{"compound": "intermetallic HfCoAl2", "space_group": "No. 123", "system": "neutral native Co interstitial (Co_i), 32-atom simulation cell", "method": "DFT (r2SCAN)", "remark": "doubtful", "net μ_spin per cell [μ_B]": 6.757}
{"compound": "potassium thallium chloride KTlCl2", "space_group": "No. 166", "system": "neutral interstitial H (H_i), 28-atom simulation cell", "method": "DFT (PBEsol)", "net μ_spin per cell [μ_B]": 1, "highest spin magnetic moment among all atomic sites [μ_B]": 0.527}
{"compound": "cubic zinc dioxide", "system": "Ir substituting for Zn (IrZn), 1/8 substitution", "method": "DFT (r2SCAN)", "net μ_spin per cell [μ_B]": 1, "highest spin magnetic moment among all atomic sites [μ_B]": 0.086}
{"compound": "VCrPd14", "space_group": "P4/mmm", "system": "neutral Pd vacancy (site 5 of 5), 32-atom cell", "method": "DFT (r2SCAN)", "remark": "doubtful", "net μ_spin per cell [μ_B]": 7.801}